- the gas-phase reaction Si(OMe)3(OSiH3) → Si(OMe)2(OSiH3) + OMe: a collision-limit estimate on CCSD(T)//PBE0-D3(BJ) (remark: not checked against measurements) log10(k∞,max/s⁻¹) at 200 °C -38.4, log10(k∞,max/s⁻¹) at 300 °C -28.2, log10(k∞,max/s⁻¹) at 400 °C -21.1
- tetragonal BaTiO$_3$(001) film (space group P4mm) between two short-circuited RuO$_2$-terminated SrRuO$_3$(001) electrodes, t$_{FE}$ = 21 cation layers, BaO-terminated, cubic perovskite SrRuO$_3$ strained to the FE lattice, sharp interfaces, single domain: spin-polarized r²SCAN+rVV10 on geometries relaxed without spin (remark: the same calculation in HSE06 missed its lab check; sensitive to spin; a band edge is near the Fermi level in r2SCAN+rVV10, so carriers may spill into the film) electron Schottky barrier height with polarization pointing away from the interface 0.98 eV, n-type Schottky barrier with polarisation pointing towards the interface 0.19 eV, hole barrier height for polarization directed away from the interface 1.23 eV, hole Schottky barrier height with polarization pointing toward the interface 2.02 eV
- aqueous conversion of [In(C3H2O4)(OH)(H2O)3] (octahedral, singlet, ligand bound by 2 carboxyl O) to [In(C3H3O4)(OH)2(H2O)3] (octahedral, singlet, ligand bound by 1 carboxyl O, protonated at carboxyl O), balanced by liquid water; ligand, in any protonation state: malonate: r²SCAN-D4/SMD//B3LYP-D4 with no outer waters (remark: not checked against measurements) ΔG° at 25 °C 24.1 kJ mol⁻¹
- N1 Ti1 (space group Fm-3m), vacancy-mediated Ti self-diffusion, self-diffusion, X-rich limits taken at the pure elements or where vacancies form spontaneously, without other compounds of the system: optB86b-vdW on r²SCAN geometries (remark: the same calculation in r2SCAN missed its lab check; diffusion in real samples may be far faster) activation energy for diffusion including vacancy formation in the titanium-rich limit 6.39 eV, activation energy for diffusion including vacancy formation in the nitrogen-rich limit 3.87 eV
- cubic GaAs, V$_\text{Ga}$-mediated Zr$_\text{Ga}$ diffusion, path: the lowest for long-range travel, charge -2: r²SCAN migration energy ΔE$_m$ 2.04 eV
- gas-phase reaction BiH2(CF3) → BiH2 + CF3: PBE0-D3(BJ) d(Bi-C) to the leaving ligand in the reactant 2.310 Å, total bond order to the leaving ligand (Wiberg-Mayer analysis) 0.85, relaxed stretching force constant of the bond being broken 168 N/m, q$_{Bader}$(leaving ligand) in the reactant -0.41 e, non-ZPE-corrected dissociation energy to fragments in their unrelaxed geometries 226 kJ mol⁻¹
- Al3 Sc1 (space group Pm-3m), isolated 0.61 nm thick (100) slab, 3 atomic layers thick, Al-terminated top and bottom, top side covered with 6 ordered F adatoms per nm², current in the [010] direction at 300 K: PBEsol on rescaled r²SCAN geometries (remark: not checked against measurements) G$_{ball}$/W (ΔE$_F$ = -0.2 eV) 4.69 G₀/nm, G$_{ball}$/W (ΔE$_F$ = -0.1 eV) 4.92 G₀/nm, G$_{ball}$/W (ΔE$_F$ = +0.1 eV) 5.82 G₀/nm, G$_{ball}$/W (ΔE$_F$ = +0.2 eV) 5.22 G₀/nm
- amorphous ternary oxide containing gallium and zinc in a mole ratio of 5 to 1, Ga atom (neighbours O at 1.81, 1.90 and 1.94 Å; nearest metal Ga at 3.06 Å; 1.97 Å from the defect) with the most spin in its sphere at an O vacancy (charge +1; the missing O was bonded to 3 Ga; nearest metals Ga at 1.6 Å, Ga at 2.0 Å, Ga at 2.1 Å, Zn at 3.1 Å and Ga at 3.1 Å): r²SCAN (remark: a learned potential made the glass; this form is never the stable one in HSE06) l = 0 component of the spin population in the atom's PAW augmentation sphere 0.163 electrons, p-projected spin density integrated over the atomic PAW sphere 0.121 electrons, n$_d$↑ − n$_d$↓ in the atom's PAW sphere -0.001 electrons
- pristine Mo(110), reaction AlMe2(OiPr) → AlMe2* + OiPr* (AlMe2(OiPr) = isopropoxodimethylaluminium), 1.12 nm² slab cell, gas phase at 10 Pa: transition-state theory on r²SCAN+rVV10 (remark: this method missed its lab check on sticking probabilities; a lower path may exist; other bonds change too; the product can fall back, so it assumes a further step that takes 1 s; with estimated vibrations) log10(r$_{net}$ / s⁻¹) per site at 150 °C, competing reactions neglected -0.1, log10(r$_{net}$ / s⁻¹) per site at 250 °C, competing reactions neglected -0.1, log10(r$_{net}$ / s⁻¹) per site at 350 °C, competing reactions neglected -0.1, log10(r$_{net}$ / s⁻¹) per site at 450 °C, competing reactions neglected 0.0
- diamond cubic Si (space group Fd-3m), N on Si's site next to Pt on Si's site, charge 0, spin 1/2, about C1 symmetry, nucleus: Si with 4 Si at 2.35 to 2.37 Å, 5.96 Å from the atom with the most spin: DD-PBE0 on HSE06 geometries (remark: this charge is never the stable one; the isotropic part lacks core polarization) Si-29 contact hyperfine constant -23.8 MHz, ²⁹Si anisotropic hyperfine parameter b (with A∥ = a + 2b) -3.36 MHz
- Ni3P (space group I-4), r2SCAN structure: PBEsol + Boltzmann transport with a constant mean free path (remark: the same calculation in r2SCAN missed its lab check; so anisotropic that a polycrystal's value can lie far from the mean) ordinary Hall coefficient for B ∥ a and ω$_{cτ}$ ≪ 1 at 295 K (R$_H$ < 0 for electrons) -0.997 ×10⁻¹⁰ m³/C, ordinary Hall coefficient R$_0$ in the low-field limit (T = 295 K, H ∥ c, negative for electrons) 5.93 ×10⁻¹⁰ m³/C, direction-averaged initial slope dρ_H/dB of the ordinary Hall resistivity at 295 K (negative if electron-like) 1.31 ×10⁻¹⁰ m³/C
- F diffusing outward at the Rh(111) surface, 1.8 F atoms/nm², from its most stable site 2.15 to 4.3 Å deep to that on the surface: rev-vdW-DF2 (remark: not checked against measurements; metastable, as a structure with a displaced host atom lies lower; a lower minimum on the inner side makes the barrier from there higher; the saddle leads to a state with a displaced host atom) ZPE-uncorrected overall barrier 1.62 eV, shift in activation energy due to zero-point vibrations -0.02 eV, rate prefactor ν at 300 °C 7.6e+12 s⁻¹
- HN(CH$_3$)$_2$* dissociation to CH$_3$NHCH$_2$* + H* at the (111) surface of nickel: harmonic transition-state theory on RPBE//rev-vdW-DF2 200 °C forward rate constant, log10(k/s⁻¹) 2.9, 300 °C forward rate constant, log10(k/s⁻¹) 4.6, 400 °C forward rate constant, log10(k/s⁻¹) 5.8, base-10 logarithm of the per-site reverse rate constant in s⁻¹ at 300 °C and unit coverages 6.5, log10 of the reactive sticking coefficient at 300 °C -10.6
- β-Si3N4 (space group P63/m), interstitial Br, in the lowest form on its migration path: GGA-PBEsol (remark: not checked against measurements) lowest eigenvalue of the elastic dipole tensor in charge state +1, with the Fermi level at the VBM (positive for lattice expansion) 3.0 eV, middle principal elastic dipole moment at charge +1, Fermi level at VBM (sign convention: positive expands the crystal) 8.9 eV, highest principal component of the elastic dipole tensor, P$_{max}$ (charge state +1, Fermi level at the valence band maximum, positive for expansion of the host) 16.9 eV
- a-Al$_2$O$_3$ (7.2 OH/nm²), F atom (in F5Mo; bonded to Mo; accepting 2 H bonds from O) of reacted MoF6 (split into F5MoO (with O from the slab, with no bond to the surface) and F (on Al)), adsorbed at a surface density of 0.90 × 10¹⁴ per cm²: PBEsol ΔSCF on r²SCAN+rVV10 geometries (remark: not checked against measurements; one small patch, and a learned potential made the glass; the surface is metastable, as it has a lower form; includes a rearrangement of the slab; other products may be lower) F 1s binding energy minus that of F bonded to Mo in gaseous MoF$_6$ -3.38 eV
- gaseous Cu(acac)(NCMe), name: (acetonitrile)(acetylacetonato)copper: ωB97M-V//ωB97X-D3(BJ) contribution of copper 3d atomic orbitals to the molecular orbital that loses an electron on vertical ionization 56 %, contribution of oxygen 2p atomic orbitals to the molecular orbital that loses an electron on vertical ionization 32 %, contribution of carbon 2p atomic orbitals to the molecular orbital that loses an electron on vertical ionization 8 %, √⟨r²⟩ of the orbital emptied upon vertical ionization 1.7 Å